an unsupported ultrathin film of rutile-phase TiO2 (P42/mnm) consisting of 6 cation planes parallel to (110) (2×1 cell, bare, 1 La on Ti sites and 1 F on O sites per 38 Å² cell, dopants in the outermost cation layer) was studied in PBEsol on r²SCAN+rVV10 geometries (remark: the same calculation in r2SCAN+rVV10 missed its lab check), where its segregation energy relative to the film center (negative if favorable) equals -1.491 eV per La.

a vacuum-separated ZrO2 (001) slab containing 6 cation layers and constructed from the monoclinic structure (space group P21/c) (bare 2×1 supercell of 54 Å² with 1 La substituting for Zr and 1 interstitial H, dopants in the surface cation layer) was studied in PBEsol on r²SCAN+rVV10 geometries (remark: the same calculation in r2SCAN+rVV10 missed its lab check), where its segregation energy relative to the film center (negative if favorable) equals -1.971 eV per La.

Within PBEsol on r²SCAN+rVV10 geometries, an unsupported (101) nanosheet comprising 6 cationic layers of t-Hf0.5Zr0.5O2 (P42/nmc) (indexed on a 3.6 × 3.6 × 5.2 Å cell, Hf and Zr in alternate planes, with 2 H2O taken up on each face, doped with 2 La for Hf and 1 O vacancy per 45 Å² cell, dopants in the second cation layer at the face with the higher vacuum level before doping) (remark: the same calculation in r2SCAN+rVV10 missed its lab check; the doped film is only metastable with the dopants in the middle) is found to have a segregation energy relative to the film center (negative if favorable) of -0.164 eV per La.